Relaxed structures from a DFT study of Al on Hf's site next to Ta on Hf's site in HfZrO4 (Pc); polar orthorhombic phase, Hf and Zr in alternate (001) planes

They can include metastable forms, forms that only their symmetry keeps from distorting, and reference structures, such as a clean host or a free molecule. Many lattices were held, and may come from another functional. Learned potentials proposed many of the starting structures, and made any amorphous part.

A supercell with the defect (1 Al, 22 Hf, 96 O, 1 Ta and 24 Zr atoms, charge -1, net moment 1 μB), relaxed in HSE06:
144
Lattice="-5.2731 -10.1022 5.0861 -5.25 5.0511 -10.1482 5.2808 -5.0511 -10.1641" pbc="T T T"
Zr -0.118 -1.098 -17.865
O -1.405 -4.871 -16.485
O -1.376 0.192 -16.545
O -0.711 -2.195 -16.013
Hf -2.416 -1.168 -15.257
Hf -2.438 -6.224 -15.211
Hf 0.184 -3.848 -15.242
Al -4.895 -8.782 -15.073
O -3.796 -5.214 -13.954
O -1.166 -4.864 -13.961
O -3.799 -0.184 -13.97
O -1.171 0.176 -13.998
O 0.707 -2.853 -13.456
O -1.914 -2.179 -13.459
O -4.536 -7.9 -13.442
O -1.908 -7.223 -13.422
O -4.546 -2.867 -13.426
Zr -2.759 -8.906 -12.676
Zr -5.387 -6.248 -12.667
Zr -0.137 -6.235 -12.68
Zr -2.767 -3.853 -12.681
Zr 2.474 -3.884 -12.688
Zr -0.139 -1.177 -12.698
Zr -2.79 1.191 -12.7
O 3.635 -5.129 -11.573
O -4.031 -10.281 -11.421
O -1.4 -9.926 -11.393
O -4.043 -5.224 -11.394
O 1.143 -5.208 -11.401
O -1.436 -4.874 -11.401
O -4.037 -0.165 -11.408
O -1.413 0.186 -11.426
O -3.353 -7.894 -10.883
O -0.731 -7.263 -10.874
O -5.966 -7.243 -10.851
O 1.901 -2.859 -10.888
O -3.357 -2.838 -10.883
O -5.978 -2.2 -10.852
O -0.728 -2.204 -10.906
O -3.375 2.252 -10.918
Hf 0.169 -3.874 -10.151
Hf -2.444 -1.17 -10.156
Hf -2.428 -11.287 -10.135
Hf -5.062 -8.923 -10.15
Hf 0.192 -8.924 -10.131
Hf -2.445 -6.231 -10.137
Ta 2.833 -6.224 -10.148
Hf -5.087 -3.88 -10.13
Hf -5.081 1.178 -10.144
O 4.145 -4.761 -9.03
O -3.805 -10.272 -8.894
O -1.163 -9.949 -8.86
O 1.449 -5.259 -8.884
O -3.811 -5.226 -8.872
O -6.442 -4.88 -8.864
O -1.183 -4.882 -8.88
O -3.812 -0.166 -8.884
O -6.446 0.197 -8.869
O -1.18 0.176 -8.904
O -1.913 -7.252 -8.353
O 3.344 -7.16 -8.399
O 0.725 -2.873 -8.371
O -1.911 -2.191 -8.378
O -4.542 2.225 -8.383
O -1.919 -12.295 -8.341
O -4.541 -7.924 -8.344
O 0.725 -7.919 -8.345
O -7.176 -7.242 -8.347
O -4.55 -2.86 -8.347
O -7.2 -2.18 -8.317
Zr 2.51 -3.877 -7.666
Zr -2.765 -8.938 -7.591
Zr 2.491 -8.901 -7.612
Zr -5.422 -6.248 -7.591
Zr -0.144 -6.237 -7.604
Zr -2.782 -3.859 -7.598
Zr -5.423 -1.188 -7.594
Zr -0.14 -1.19 -7.626
Zr -2.786 1.195 -7.603
Zr -0.146 -11.355 -7.543
Zr -8.105 -3.854 -7.532
O -1.409 0.174 -6.355
O -4.05 -10.282 -6.341
O 1.224 -10.273 -6.329
O -1.408 -9.991 -6.304
O -4.058 -5.226 -6.317
O 1.231 -5.226 -6.341
O -9.473 -5.084 -6.254
O -6.725 -4.891 -6.311
O -1.417 -4.882 -6.328
O -4.058 -0.163 -6.335
O -0.693 -12.466 -5.765
O -3.345 -7.906 -5.799
O 1.911 -7.894 -5.813
O -5.993 -7.252 -5.783
O -0.726 -7.274 -5.809
O 1.928 -2.857 -5.81
O -3.363 -2.839 -5.815
O -5.994 -2.209 -5.795
O -0.72 -2.211 -5.844
O -3.344 2.197 -5.795
O -8.642 -2.833 -5.734
Hf -5.076 -8.928 -5.075
Hf 0.186 -8.928 -5.062
Hf -2.447 -6.229 -5.058
Hf -5.082 -3.868 -5.053
Hf 0.195 -3.86 -5.07
Hf -2.438 -1.175 -5.071
Hf -2.406 -11.355 -5.048
Hf -7.749 -6.211 -5.04
O -3.813 -10.292 -3.821
O -1.17 -9.934 -3.799
O -9.073 -5.163 -3.805
O -3.812 -5.226 -3.793
O -6.444 -4.871 -3.79
O -1.174 -4.899 -3.813
O -3.822 -0.184 -3.81
O -1.176 0.182 -3.838
O -4.559 -7.925 -3.275
O -1.921 -7.25 -3.278
O -7.198 -7.221 -3.268
O -4.559 -2.862 -3.285
O 0.705 -2.866 -3.287
O -1.909 -2.225 -3.348
O -1.938 -12.249 -3.225
Zr -2.781 -8.935 -2.537
Zr -5.409 -6.238 -2.518
Zr -0.155 -6.241 -2.524
Zr -2.774 -3.841 -2.514
Zr -0.163 -1.154 -2.482
O -1.429 -4.897 -1.252
O -4.048 -10.29 -1.248
O -1.424 -9.916 -1.24
O -4.059 -5.223 -1.231
O -3.38 -2.814 -0.757
O -3.36 -7.899 -0.741
O -5.995 -7.266 -0.729
O -0.765 -2.256 -0.735
Hf -2.456 -11.282 0.019
Hf -5.084 -8.934 0.003
Hf -2.47 -6.239 0.024
O -3.824 -10.285 1.306
O -3.809 -5.21 1.286
O -4.555 -7.899 1.762
